* Ca2SiO4 (C2/c): DFT (r2SCAN) electron effective mass in a direction tilted 13 degrees from the a axis 0.51 m0, electron effective mass along [010] 0.52 m0, electron effective mass at 13° from the normal to the ab plane 0.57 m0
* Rb3AgNp2S6 (C2/m): r2SCAN+rVV10 electron effective mass along [010] 7.0 m0, electron mass parallel to the a-axis 14 m0
* Hg4CdAs2I4 (P21): r2SCAN+rVV10 electron eff. mass (12° off the (100) normal) 0.15 m0, conduction-band effective mass normal to that direction 0.13 m0
* Li2NpZrO6 (R3): DFT (r2SCAN) m_e* (∥ ab) 4.8 m0, effective electron mass in the c direction 4.2 m0
* zinc cobalt plutonium oxide (ZnCoPu₂O₈) (No. 65): r2SCAN+U effective electron mass in the c direction 1.3 m0, electron effective mass along [010] 9.9 m0
* BiAlTeO₆ (No. 163): DFT (r2SCAN) m_e* (∥ ab) 0.45 m0, effective electron mass in the c direction 0.71 m0
* barium strontium rhenium nitride (BaSrReN₃) (No. 194): DFT (r2SCAN) m_e* (∥ ab) 1.3 m0, effective electron mass in the c direction 2.8 m0
* WAs₂O₈ (No. 12): r2SCAN+rVV10 electron effective mass along [010] 0.42 m0, effective mass m_n* for electrons 2° away from [10−1] 5.4 m0, electron effective mass at 20° from the normal to the ab plane 11 m0
* potassium pyrophosphate (No. 194): DFT (r2SCAN) m_e* (∥ ab) 0.65 m0, effective electron mass in the c direction 0.60 m0
* thallium erbium magnesium bromide (TlErMgBr₆) (No. 163): r2SCAN+rVV10 m_e* (∥ ab) 0.74 m0, effective electron mass in the c direction 1.6 m0
* strontium magnesium cadmium chloride (SrMgCdCl₆) (No. 163): r2SCAN+rVV10 m_e* (∥ ab) 0.52 m0, effective electron mass in the c direction 0.61 m0
* C₁₈H₁₂O₄S₄ (No. 2): r2SCAN+rVV10 effective mass m_n* for electrons 3° away from [110] 1.4 m0, effective mass m_n* for electrons 15° away from [1−10] 3.4 m0, electron effective mass at 7° from the normal to the ab plane 21 m0
* rubidium potassium gold oxide (Rb₂K₂Au₂O) (No. 71): DFT (r2SCAN) electron effective mass along [010] 0.33 m0, effective electron mass in the c direction 0.44 m0, electron mass parallel to the a-axis 0.63 m0
* C₁₀H₅Cl₄NS₂ (No. 4): r2SCAN+rVV10 electron effective mass along [010] 2.2 m0, electron mass 14° off the c-axis 18 m0, electron eff. mass (14° off the (100) normal) 36 m0
* rubidium thorium rhenium nitride (Rb₂ThRe₂N₆) (No. 12): DFT (r2SCAN) electron effective mass along [010] 0.59 m0, electron mass 4° off the c-axis 0.67 m0, electron eff. mass (4° off the (100) normal) 2.6 m0
* Ag₂HgSeBr₂ (No. 36): r2SCAN+rVV10 effective electron mass in the c direction 0.26 m0, electron effective mass along [010] 0.26 m0, electron mass parallel to the a-axis 0.38 m0
* GeB2O5 (P1): r2SCAN+rVV10 effective mass m_n* for electrons 10° away from [110] 0.48 m0, effective mass m_n* for electrons 19° away from [1−1−1] 0.63 m0, effective mass m_n* for electrons 11° away from [1−11] 0.74 m0
* strontium magnesium cadmium bromide (SrMgCdBr₆) (No. 163): r2SCAN+rVV10 m_e* (∥ ab) 0.39 m0, effective electron mass in the c direction 0.45 m0
* RbLiSiF₆ (No. 149): DFT (r2SCAN) m_e* (∥ ab) 0.63 m0, effective electron mass in the c direction 0.73 m0
* ordered Ba₀.₅Sr₀.₂₅Ca₀.₂₅O (No. 10): DFT (r2SCAN) effective mass m_n* for electrons 10° away from [10−1] 0.43 m0, electron effective mass along [010] 0.64 m0, effective mass m_n* for electrons 9° away from [101] 0.71 m0
* rubidium copper chloride (RbCuCl₂) (No. 166): r2SCAN+rVV10 m_e* (∥ ab) 0.80 m0, effective electron mass in the c direction 0.49 m0
* CaZnGe₂N₄ (No. 82): DFT (r2SCAN) m_e* (∥ ab) 0.22 m0, effective electron mass in the c direction 0.21 m0
* barium scandium oxide (Ba₂Sc₂O₅) (No. 123): DFT (r2SCAN) m_e* (∥ ab) 0.74 m0, effective electron mass in the c direction 0.80 m0
* GdBi₂O₄At (No. 123): DFT (r2SCAN) m_e* (∥ ab) 0.14 m0, effective electron mass in the c direction 0.50 m0